We ran r2SCAN+rVV10 on a Co interstitial in Mg3ZnTe4 (No. 215) and found that its Co binding energy (one added atom) is -2.73 eV, its partial atomic volume of a single added Co atom is 7.0 Å³ and its change in total magnetization of the cell upon insertion of one Co atom is 1 μB.
When a Co interstitial in HgCd3Te4 (No. 121) is calculated with r2SCAN+rVV10 (remark: may include the filling of a band), the Co binding energy (one added atom) is -2.57 eV.
We ran DFT (r2SCAN) on interstitial Co in WCo7 (P-6m2) (remark: with one W atom pushed out of its site, with the framework broken) and found that its Co binding energy (one added atom) is -2.50 eV.
We ran DFT (r2SCAN) on a Co interstitial in In2Mo3O12 (No. 60) and found that its Co binding energy (one added atom) is -2.20 eV, its partial atomic volume of a single added Co atom is -22.2 Å³ and its change in total magnetization of the cell upon insertion of one Co atom is 1 μB.
When a Co interstitial in Hg3CdTe4 (No. 215) is calculated with r2SCAN+rVV10, the Co binding energy (one added atom) is -1.96 eV, the partial atomic volume of a single added Co atom is 4.6 Å³ and the change in total magnetization of the cell upon insertion of one Co atom is 1.06 μB.
We ran DFT (r2SCAN) on interstitial Co in Ba2Y2O5 (C2/m) (remark: for that concentration alone, with the framework broken) and found that its Co binding energy (one added atom) is -3.21 eV.
When a Co interstitial in Hf12TiN7 (No. 148) is calculated with DFT (PBEsol), the Co binding energy (one added atom) is -1.38 eV, the partial atomic volume of a single added Co atom is 13.3 Å³ and the change in total magnetization of the cell upon insertion of one Co atom is 0.00 μB.
When interstitial Co in In3GaBi4 (P-43m) is calculated with r2SCAN+rVV10 (remark: for that concentration alone, with a doubt in its output, with the framework broken), the Co binding energy (one added atom) is -1.70 eV.